Calculated properties

Compound  System  Theory  Remark  Result
In in place of one Cu atom 2.1 Å below the Cu(111) surface  -  BEEF-vdW on rescaled rev-vdW-DF2 geometries  the same calculation in rev-vdW-DF2 missed its lab check on pure metals  E_form(In_Cu) with respect to InH3(g) − 3/2 H2(g) and solid Cu -1.55 eV; segregation energy relative to the equivalent site 4.1 Å below the surface (negative if this site is favored) 0.05 eV
single C-for-Ru substitution in the uppermost atomic plane of Ru(0001)  off-site relaxation of C  BEEF-vdW on rescaled rev-vdW-DF2 geometries  the same calculation in rev-vdW-DF2 missed its lab check on pure metals; metastable, as the impurity lies lower away from the site  ΔE_sub for C replacing Ru, with μ(C) = E(CH4, gas) − 2 E(H2, gas) and μ(Ru) = E(solid Ru) per atom 3.09 eV; segregation energy relative to the equivalent site 4.2 Å below the surface (negative if this site is favored) -1.43 eV
C in place of one Ir atom 0.7 Å below the stepped Ir(211) surface  C relaxes off the site  r2SCAN+rVV10 on rescaled rev-vdW-DF2 geometries  the same calculation in rev-vdW-DF2 missed its lab check on pure metals; metastable, as a structure with a displaced host atom lies over 1 eV lower  ΔE_sub for C replacing Ir, with μ(C) = E(CH4, gas) − 2 E(H2, gas) and μ(Ir) = E(solid Ir) per atom 3.59 eV; segregation energy relative to the equivalent site 4.6 Å below the surface (negative if this site is favored) -0.87 eV
substitutional W at the Si site 0.6 Å below the Co/Si-terminated CoSi(100) surface  -  r2SCAN+rVV10 on rescaled rev-vdW-DF2 geometries  the same calculation in rev-vdW-DF2 missed its lab check on pure metals; the slab may have a lower magnetic state; the clean slab may be magnetic  substitution energy of W for Si relative to bulk W and bulk Si 1.93 eV
substitutional Cu at the Si site 1.9 Å below the Co/Si-terminated CoSi2(110) surface  -  BEEF-vdW on rescaled rev-vdW-DF2 geometries  the same calculation in rev-vdW-DF2 missed its lab check on pure metals  substitution energy of Cu for Si relative to bulk Cu and bulk Si 1.52 eV; segregation energy relative to the equivalent site 3.8 Å below the surface (negative if this site is favored) 0.14 eV
W_Si defect 2.3 Å beneath the Mo/Si-terminated tetragonal MoSi2(110) surface  -  rev-vdW-DF2  this method missed its lab check on pure metals  substitution energy of W for Si relative to bulk W and bulk Si 2.39 eV; segregation energy relative to the equivalent site 4.5 Å below the surface (negative if this site is favored) -0.79 eV
Si-doped Mo(110) (one substitutional dopant, site 4.4 Å below the surface)  -  rev-vdW-DF2  this method missed its lab check on pure metals  substitution energy of Si for Mo relative to bulk Si and bulk Mo -0.45 eV
substitutional C at the Ni site 0.1 Å below the Ni/Si-terminated NiSi(010) surface  unit cell with b < a < c, C leaves the site during geometry optimization  rev-vdW-DF2  this method missed its lab check on pure metals; a host atom moved far off its site  E_sub (C vs. CH4(g) − 2 H2(g), Ni vs. FM solid Ni) 2.73 eV; segregation energy relative to the equivalent site 5.0 Å below the surface (negative if this site is favored) -1.68 eV
O in place of one W atom in the top plane of the W(100) surface  O relaxes off the site  r2SCAN+rVV10 on rescaled rev-vdW-DF2 geometries  the same calculation in rev-vdW-DF2 missed its lab check on pure metals; metastable, as the impurity lies lower away from the site  formation energy of substitutional O on the W site relative to H2O(g) − H2(g) and W(s) -0.80 eV; segregation energy relative to the equivalent site 4.6 Å below the surface (negative if this site is favored) -4.42 eV
substitutional Cu at the Al site 2.5 Å below the Al/Sc-terminated Al3Sc(111) surface  -  r2SCAN+rVV10 on rescaled rev-vdW-DF2 geometries  the same calculation in rev-vdW-DF2 missed its lab check on pure metals  substitution energy of Cu for Al relative to bulk Cu and bulk Al 0.56 eV; segregation energy relative to the equivalent site 4.9 Å below the surface (negative if this site is favored) 0.18 eV
single F_Si defect 3.0 Å beneath the Si-terminated NiSi2(111) surface  off-site relaxation of F  rev-vdW-DF2  this method missed its lab check on pure metals  reaction energy for substituting F for Si, consuming HF(g) and yielding ½ H2(g) and Si(s) 1.38 eV; segregation energy relative to the equivalent site 4.6 Å below the surface (negative if this site is favored) -0.29 eV
Zn in place of one Ti atom 1.3 Å below the Al-terminated Al3Ti(110) surface  Zn relaxes off the site  BEEF-vdW on rescaled rev-vdW-DF2 geometries  the same calculation in rev-vdW-DF2 missed its lab check on pure metals  substitution energy of Zn for Ti relative to bulk Zn and bulk Ti 1.63 eV; segregation energy relative to the equivalent site 4.0 Å below the surface (negative if this site is favored) -0.13 eV
substitutional O at the Al site 2.1 Å below the Al/Ru-terminated RuAl(110) surface  off-site relaxation of O  RPBE on rescaled rev-vdW-DF2 geometries  the same calculation in rev-vdW-DF2 missed its lab check on pure metals  formation energy of substitutional O on the Al site relative to H2O(g) − H2(g) and Al(s) 4.88 eV; segregation energy relative to the equivalent site 4.2 Å below the surface (negative if this site is favored) -0.09 eV
silver in place of an titanium atom in amorphous Ti42C17N41  site-averaged  DFT-r2SCAN  not checked against measurements; a learned potential made the glass  E_sub (vs. bulk Ag and bulk Ti) 4.86 eV
single Ge_Si defect 1.9 Å beneath the Si-terminated NbSi2(10-12) surface  -  BEEF-vdW on rescaled rev-vdW-DF2 geometries  the same calculation in rev-vdW-DF2 missed its lab check on pure metals  substitution energy of Ge for Si relative to bulk Ge and bulk Si 0.56 eV; segregation energy relative to the equivalent site 4.1 Å below the surface (negative if this site is favored) 0.07 eV
F_Si in TiSi2(111) (C54 phase, Si termination, depth 3.1 Å)  axes chosen so that a < b < c  r2SCAN+rVV10 on rescaled rev-vdW-DF2 geometries  the same calculation in rev-vdW-DF2 missed its lab check on pure metals; the clean surface is partly reconstructed  reaction energy for substituting F for Si, consuming HF(g) and yielding ½ H2(g) and Si(s) 1.34 eV; segregation energy relative to the equivalent site 4.4 Å below the surface (negative if this site is favored) -0.51 eV